Calculated properties

At the DFT-PBEsol level, a neutral Cu vacancy in chalcocyanite (cupric sulfate) (48-atom cell, from the pure elements) (remark: not the ground state; doubtful) shows a formation enthalpy of 2.48 eV.